compound & space group & system & theory & remark & result \\
\hline
In2Ti3N4 & P-3m1 & neutral In vacancy, In-rich & LDA & - & defect formation energy 0.8 eV \\
monoclinic Cd1 O4 Zn3 & Cm & - & r²SCAN+rVV10 & - & energy of formation -1.5 eV/atom \\
OsInGa2 & Pmn21 & - & r²SCAN+rVV10 & - & energy of formation -0.2 eV/atom \\
tetragonal Al1 Au3 Re1 Si1 & P4/nmm & - & r2SCAN & - & shear modulus 67 GPa; Young's modulus 180 GPa \\
(100) monoclinic F4 In1 Tl1 surface & P2$_1$/m & - & r²SCAN+rVV10 & - & ionization energy 6.5 eV \\
(130) orthorhombic B3 W2 Zr1 surface & Cmcm & - & r2SCAN & - & surface energy 2.7 J/m2 \\
monoclinic Cu2 In2 Li2 Na1 S10 Tl3 & C2 & - & HSE06 & - & theoretical band gap 1.2 eV \\
monoclinic Ge4 Pd9 Rb3 Si2 & Cm & - & r2SCAN & - & energy of formation -0.5 eV/atom \\
Hf7Ni8Sn4Sb4 & I-4m2 & - & r²SCAN+rVV10 & - & net moment 0.0 μB/atom \\
Y3Pd2 & R-3 & (0001) surface & r2SCAN & - & work function 3.2 eV \\
Cu28Be3Ge5 & Cm & - & r2SCAN & - & net moment 0.0 μB/atom \\
TlZnO(AsO4) & Pnnm & - & r2SCAN & - & volume 15 Å³/atom \\
rhombohedral C1 Ca1 N2 & R$\bar{3}$m & - & HSE06 & - & theoretical least direct gap 5.67 eV \\
monoclinic Ag1 Gd1 Ge28 Se24 Te6 & Pm & - & r2SCAN & - & density 5.42 g/cm³; energy above competing phases 81 meV/atom; cohesive energy 3.36 eV/atom \\
monoclinic Ca7 Cu7 F32 K1 Y1 & P2 & - & r²SCAN+U & - & energy of formation -3.2 eV/atom \\
monoclinic F6 K1 Na1 O1 Te1 & P2$_1$/c & - & r2SCAN & - & density 3.47 g/cm³; cohesive energy 3.57 eV/atom \\
CaV3Sb4 & Fmmm & - & a learned potential, on slabs that it relaxed and DFT didn't & - & mean surface energy of the equilibrium shape, from slabs that a learned potential relaxed and DFT didn't 0.81 J/m²; share of the equilibrium shape on its main form of face, from slabs that a learned potential relaxed and DFT didn't 43 %; flatness of the equilibrium shape, from slabs that a learned potential relaxed and DFT didn't 2.05; elongation of the equilibrium shape, from slabs that a learned potential relaxed and DFT didn't 1.02; sphericity of the equilibrium shape, from slabs that a learned potential relaxed and DFT didn't 0.86 \\
Ta3W12MoN24 & Cm & - & r2SCAN & - & density 11.94 g/cm³; energy above competing phases -24 meV/atom; cohesive energy 6.73 eV/atom; states at Fermi level 0.13 per eV per atom \\
tetragonal Al1 Mg2 Na1 Te4 & I$\bar{4}$2m & - & r²SCAN+rVV10 & - & bulk modulus 34 GPa \\
(211) thiogallate-type CdAl$_2$S$_4$ surface & - & - & r²SCAN+rVV10 & - & surface energy 0.8 J/m2 \\
trigonal Al2 C1 Mg1 S2 & P$\bar{3}$m1 & - & r²SCAN+rVV10 & - & shear modulus 44 GPa; Young's modulus 116 GPa \\
SrPd2As2 & P4/nmm & - & r2SCAN & - & density 7.48 g/cm³; energy above competing phases 8 meV/atom; cohesive energy 3.98 eV/atom; states at Fermi level 0.48 per eV per atom \\
PbBi2Nb2O9 & Cmc21 & - & r2SCAN & - & shear modulus 42 GPa; Young's modulus 104 GPa \\
(001) wurtzite-derived Zn$_2$SbN$_3$ surface & - & - & r²SCAN+rVV10 & may be polar & surface energy 1.6 J/m2 \\